Simulation summary

| crystal | symmetry | case | theory | remark | ideal strength in compression (first peak of true stress vs. strain) [GPa] | compressive engineering strain at peak stress [%] | normalised ideal strength σid/E |
|---|---|---|---|---|---|---|---|
| NbAl3 (niobium trialuminide) | I4/mmm, No. 139 | D0₂₂ lattice compressed along [100] under uniaxial stress, transverse and shear stresses relaxed | r²SCAN | not checked against measurements; in r2SCAN an instability sets in before the peak | 24.0 | 12 | 0.107 |